r2SCAN run on carborundum (SiC) (P6₃mc), interstitial H at the C core of the Frank partial of vacancy type, 4H polytype, Burgers vector 1/4[0001], line along ⟨11-20⟩, fault plane (0001), lowest core structure found, one defect per 12.3 Å of line finished: H nearest-neighbour distance at the dislocation core (q = 0) = 1.09 Å, q_Löwdin(H) at the dislocation core, defect charge q = 0 = 0.16 e, local magnetic moment of H at the dislocation core, charge state 0 (Hirshfeld partitioning) = 0.01 μ_B, lowest-energy site to core center distance (q = 0) = 1.7 Å, excess Voronoi volume of its most stable site in the clean dislocation core, for charge state 0 = 1.8 %